Calculations on CsKPdH2 in I4mm with HSE06 yield a calculated smallest direct gap of 2.013 eV.